When B on N's site next to C on N's site in h-BN in P63/mmc (at the measured lattice, charge 0, spin 1/2, about C1 symmetry, nucleus: B with 3 B at 1.59 to 1.76 Å and 1 C at 1.87 Å, part of the defect and with the most spin) is calculated with PBEsol on HSE06 geometries, the a_iso(¹¹B) is 12.9 MHz, the ¹¹B anisotropic hyperfine constant b (A∥ = a + 2b) is 24.0 MHz, the e²qQ/h for ¹¹B is -3.70 MHz and the atomic spin population (Voronoi partitioning) is 0.353 electrons.